Simulation summary

| formula | method | remark | result |
|---|---|---|---|
| RuCl2(CO)3 + O → RuCl2(CO)2 + CO2 reaction with all species adsorbed on Ru(0001) | harmonic transition-state theory on rev-vdW-DF2 | this method missed its lab check on barriers; the saddle is only one stage's, and another may be higher; DFT didn't follow the whole path; further bonds break past the saddle | log10 of the forward rate constant in s⁻¹ (200 °C, per site at unit coverages) -5.6; log10 of the forward rate constant in s⁻¹ (300 °C, per site at unit coverages) -2.5; log10 of the forward rate constant in s⁻¹ (400 °C, per site at unit coverages) -0.3; log10 of the backward rate constant in s⁻¹ (300 °C, per site at unit coverages) 5.2 |
| the reaction Mo(OH)* → MoO* + H* on Mo(110) | harmonic transition-state theory on RPBE//rev-vdW-DF2 | - | log10 of the forward rate constant in s⁻¹ (200 °C) 5.9; log10 of the forward rate constant in s⁻¹ (300 °C) 7.1; log10 of the forward rate constant in s⁻¹ (400 °C) 8.0; log10 of the backward rate constant in s⁻¹ (300 °C, per site at unit coverages) -0.7 |
| the reaction SiH2Cl* → SiHCl* + H* on Rh(211) | harmonic transition-state theory on rev-vdW-DF2 | this method missed its lab check on barriers; a bond is so stretched that an adsorbate may be little more than its pieces | log10 of the forward rate constant in s⁻¹ (200 °C) 13.0; log10 of the forward rate constant in s⁻¹ (300 °C) 13.0; log10 of the forward rate constant in s⁻¹ (400 °C) 13.0 |